Within PET-MAD-S 1.6 (machine-learned potential), HfInSn [Cmcm] is found to have a volume of 22.2 Å³/atom. Within PBEsol, Mg8SeTe7 [Fmm2] (under biaxial strain of -1.5% in the (100) plane) is found to have a volume of 31.9 Å³/atom. Within r2SCAN, MgCu8 [I4/mmm] is found to have a volume of 12.1 Å³/atom. Within r2SCAN, Pd6CoAl2 [Fmmm] (remark: not the ground state) is found to have a volume of 14.2 Å³/atom. TiNbSb [I4mm] was studied in HSE06, where its volume equals 18.3 Å³/atom. Ti4CN3 [Cmmm] (-1.6% axial strain in the [010] direction) was studied in PBEsol, where its volume equals 9.4 Å³/atom. Fe3PtPd4 [Pmmm] was studied in EAM (force field), where its volume equals 13.6 Å³/atom. Within MACE-MPA-0 (machine-learned potential), PdPtSe4 [Pca21] is found to have a volume of 20.1 Å³/atom.